Simulation summary

1. NiSiP2 in No. 46: PET-OMat-S (machine-learned potential) arithmetic mean of the Voigt and Reuss shear moduli 27.15 GPa, Hill-averaged Young's modulus 75.00 GPa, maximum zone-centre phonon frequency ω_max of the modelled cell 489.1 cm^-1, energy relative to the ordered P-4m2 structure 16.97 meV per atom, Poisson's ratio from the Hill-averaged bulk and shear moduli 0.381, longitudinal wave velocity of the polycrystalline aggregate 6.253 km s⁻¹
2. intermetallic VW2 in No. 139, lattice parameters set to VMn2 values: LDA+SOC electronic DOS in a window of about ±0.2 eV centered on the Fermi energy 0.400 states/eV per atom
3. Sb4Te3 in No. 166, -2.25% (0001) biaxial strain, out-of-plane dimension fixed: r²SCAN+D3(BJ) average nearest-neighbour interatomic distance 2.972 angstrom, shortest Te–X distance (X in the first shell) 2.971 angstrom, maximum distance from Te to its first-shell neighbors 3.136 angstrom
4. indium bismuth sulfide InBiS2 in No. 12: HSE06 calculated band gap 0.0 eV
5. Ga7P2N2Sb3 in R3m: PBEsol electronic DOS in a window of about ±0.4 eV centered on the Fermi energy 0.151 states/eV per atom
6. intermetallic TiCo3 in No. 225: HSE06 (remark: doubtful) electronic DOS in a window of about ±0.2 eV centered on the Fermi energy 0.426 states/eV per atom, spin polarisation near the Fermi level -19.48 %, highest spin magnetic moment among all atomic sites 2.075 μB
7. WN in P63/mmc, on the lattice of NbN: LDA calculated band gap 0.0 eV
8. Zr3ScPt4Pd8 in I4/mmm: PBEsol formation energy from the elements -1.0 eV per atom
9. HfZrS2Se2 in No. 10: r²SCAN+D3(BJ) a-axis lattice constant 6.054 angstrom, lattice parameter b 3.697 angstrom, unit-cell edge length c 6.411 angstrom, theoretical density 5.692 g cm⁻³, average nearest-neighbour interatomic distance 2.587 angstrom, β (conventional cell) 91.03 °
10. tantalum niobium molybdenum phosphide Ta2Nb2MoP5 in No. 187: r2SCAN a-axis lattice constant 3.308 angstrom, unit-cell edge length c 32.88 angstrom, theoretical density 8.510 g cm⁻³, average nearest-neighbour interatomic distance 2.513 angstrom, shortest Ta–X distance (X in the first shell) 2.526 angstrom, maximum distance from Ta to its first-shell neighbors 2.534 angstrom
11. NaFeAlH6 in P312, +1.5% biaxial strain in the (0001) plane: PBEsol CBM effective mass 1.06 m_e
12. Sr2TaNO3 in No. 71, at 6 gigapascals: BEEF-vdW (remark: doubtful) CBM effective mass 0.26 m_e
13. dimorphite (As4S3): PBE0 calculated Eg^dir 3.662 eV
14. yttrium scandium aluminum nitride Y3Sc2AlN6 in No. 25: HSE06 theoretical density 5.171 g cm⁻³, average nearest-neighbour interatomic distance 2.259 angstrom, a-axis lattice constant 3.253 angstrom, lattice parameter b 4.705 angstrom, unit-cell edge length c 9.814 angstrom, average Al-site bond length (6 nearest neighbors) 2.241 angstrom
15. intermetallic Y2Ag2Cd3 in No. 12: r2SCAN average distance from the Cd site to the atoms in its nearest-neighbour shell 2.912 angstrom
16. intermetallic Mg2Cu in No. 123: RPA@r²SCAN total-energy difference E − E_P-3m1 -61.01 meV per atom
17. tantalum nickel boride TaNiB in No. 63, at 2 gigapascals: r2SCAN a-axis lattice constant 3.257 angstrom, lattice parameter b 13.18 angstrom, unit-cell edge length c 3.046 angstrom, theoretical density 12.72 g cm⁻³, average nearest-neighbour interatomic distance 2.131 angstrom, shortest B–X distance (X in the first shell) 1.787 angstrom
18. 15R-SiC in R3m, +1.6% uniaxial strain along [1-100]: MEAM (force field) strain energy Es 2.960 meV per atom, σ (uniaxial, tension positive) 5.752 GPa
19. niobium ruthenium platinum silicide Nb4Ru3PtSi8 in No. 121: N12 electronic DOS in a window of about ±0.4 eV centered on the Fermi energy 0.616 states/eV per atom
20. Pb5HgS3Te3 in P3m1: evGW0@r²SCAN calculated Eg^dir 1.047 eV, median of the energy distribution of optical transitions 2.622 eV
21. terbium copper carbide TbCuC2 in No. 38: r2SCAN electronic DOS in a window of about ±0.2 eV centered on the Fermi energy 1.084 states/eV per atom, mean Fermi velocity ⟨vF⟩ 1.239 10⁵ m/s, spin polarisation near the Fermi level -81.52 %, highest spin magnetic moment among all atomic sites 5.971 μB
22. Nb3GeN in No. 63, lattice parameters set to V3GeN values: HSE06 calculated band gap 0.0 eV
23. Ni6SiGe in No. 123, uniaxially strained by +1% along [100]: OFR2 calculated band gap 0.0 eV
24. Ta4W5 in I4/mmm: r2SCAN elastic tensor component C33 426.8 GPa, elastic tensor component C44 78.24 GPa, Poisson's ratio from the Hill-averaged bulk and shear moduli 0.350, longitudinal wave velocity of the polycrystalline aggregate 4.569 km s⁻¹, polycrystalline shear wave velocity 2.194 km s⁻¹, elastic Debye temperature θD 287.4 K